First-principles data

compound, symmetry, functional, energy of mixing from SiC and GeC in the F-43m structure [meV/atom]
ordered Si0.5Ge0.5C, P-4m2, DFT (LDA), 7.039